Computed values

bilayer of PtSSe (S-Pt-Se from the bottom) on PtSSe (Se-Pt-S from the bottom) sliding from AcB CaB to AcB AbC stacking, anion positions in capital letters, lowest atomic plane first | rev-vdW-DF2 (remark: the same calculation in r2SCAN+rVV10 missed its lab check; sensitive to the choice of valence shells) | domain wall width w_shear (FK model): 2.73 nm
bilayer α-In2Se3-type Al2Se3 with neither fourfold side at the interface, sliding from AbBcA BaCcB to AbBcA CbAaC stacking, anion positions in capital letters, lowest atomic plane first | optB86b-vdW (remark: the same calculation in r2SCAN+rVV10 missed its lab check; sensitive to the choice of valence shells) | domain wall width w_shear (FK model): 4.52 nm
AbbA BccB-to-AbbA CaaC sliding path of the Te-In-In-Se-Se-In-In-Te (bottom to top) In2SeTe bilayer of GaSe-type layers, anion positions in capital letters, lowest atomic plane first | optB86b-vdW (remark: the same calculation in r2SCAN+rVV10 missed its lab check; sensitive to the choice of valence shells) | domain wall width w_shear (FK model): 3.01 nm
bilayer of GaSe-type GaInSe2 (Se-Ga-In-Se from the bottom) on GaSe-type GaInSe2 (Se-In-Ga-Se from the bottom) sliding from AbbA BccB to AbbA CaaC stacking, anion positions in capital letters, lowest atomic plane first | rev-vdW-DF2 (remark: the same calculation in r2SCAN+rVV10 missed its lab check; sensitive to the choice of valence shells) | domain wall width w_shear (FK model): 3.62 nm